DFT results

formula, space group, system, functional, conduction band minimum below the vacuum level [eV]
orthorhombic silicon monotelluride (SiTe), Cmc21, "2D slab, number of layers: 3", HISS+SOC, 3.7